Simulation summary

With vdW-DF-cx, we obtain for a thin film exposing the (110) face of La-Cu compound LaCu2 (thickness ~13 Å, Ag replacing the outermost Cu atoms) a vacuum work function of 3.12 eV.
Calculations on a nanosheet of TaMo3S4Se4 with r²SCAN+SOC (remark: doubtful) yield a vacuum work function of 5.57 eV.
Calculations on the (110) surface of Nb3Ni2 (I4/mmm) (4.5 Å film) with HSE06 yield a vacuum work function of 4.39 eV.
With PBEsol, we obtain for the (110) surface of Sc8RuCu2 (C2/m) (13.4 Å film) a vacuum work function of 3.20 eV.
Calculations on Sc5GeTe4(100) (I4/m) (thickness t = 13.7 Å) with LDA yield a vacuum work function of 3.54 eV.
Calculations on La3As2S(11-20) (P-3m1) (thickness t = 12.8 Å) with r2SCAN yield a vacuum work function of 2.73 eV.
With PBEsol, we obtain for the (10-10) surface of Yb-Au-In compound YbAuIn (P-62m) (thickness t = 13.5 Å) a vacuum work function of 3.37 eV.
Calculations on the (110) surface of Ca-Nb-Rh compound CaNbRh2 (P4/mmm) (thickness t = 6.7 Å) with HSE06 yield a vacuum work function of 3.64 eV.
Calculations on the (010) surface of Ba2SrPd (Immm) (6.1 Å film) with rev-vdW-DF2 yield a vacuum work function of 2.35 eV.
Calculations on the (110) surface of Nb-Pd compound NbPd (P4/mmm) (thickness t = 11.8 Å) with TASK yield a vacuum work function of 3.76 eV.
With MGGAC, we obtain for the (10-10) surface of BaCu2Si (barium copper silicide) (P63/mmc) (thickness t = 7.2 Å) a vacuum work function of 2.57 eV.
With HSE06, we obtain for the (100) surface of Y2InSn2 (P4/mbm) (15.4 Å film) a vacuum work function of 3.39 eV.
Calculations on the (100) surface of Cu2In2Sb (copper indium antimonide) (C2/m) (thickness t = 4.3 Å) with optB86b-vdW yield a vacuum work function of 4.62 eV.
Calculations on dinickel silicide(100) (P4/nmm) (thickness t = 15.3 Å) with LDA yield a vacuum work function of 5.00 eV. Experimentally, Ni2Si (Pnma) has a work function of 4.94 eV.
Calculations on the (101) surface of Sr-Ni-Ga compound SrNi4Ga2 (I4/mcm) (thickness t = 13.1 Å) with MS0 yield a vacuum work function of 3.33 eV.
With LDA, we obtain for the (100) surface of Ca-Zn-Ga-Al compound CaZn2GaAl (I-4m2) (thickness t = 8.1 Å) (remark: doubtful) a vacuum work function of 3.67 eV.
Calculations on the (110) surface of Mg-Ag-Ga compound Mg4AgGa5 (P4/mmm) (thickness t = 6.3 Å) with r2SCAN yield a vacuum work function of 3.94 eV.
Calculations on the (010) surface of Ni-Ag-In compound NiAgIn2 (Imm2) (thickness t = 6.5 Å) with PBEsol (remark: doubtful: the cell's symmetry or starting geometry may have kept it from a lower structure) yield a vacuum work function of 4.27 eV.
With HSE06, we obtain for the (110) surface of La2BiTe (lanthanum bismuth telluride) (I41/amd) (thickness t = 9.2 Å) a vacuum work function of 3.07 eV.
With r2SCAN, we obtain for Ti4SnC2Se(11-20) (P-6m2) (thickness t = 4.8 Å) a vacuum work function of 3.80 eV.
Calculations on the (11-20) surface of Sc-Pd-Au-In compound Sc4Pd2AuIn (R-3m) (thickness t = 7.1 Å) with HSE06 yield a vacuum work function of 3.69 eV.
Calculations on the (110) surface of LaRhGe (lanthanum rhodium germanide) (I41md) (thickness t = 12.2 Å) with HSE06 yield a vacuum work function of 3.40 eV.
Calculations on the (100) surface of HfCuSiAs (P4/nmm) (5.4 Å film) with PBEsol yield a vacuum work function of 4.70 eV.
Calculations on the (100) surface of CaRh2Al2 (P4/mbm) (3.7 Å film) with r2SCAN yield a vacuum work function of 4.19 eV.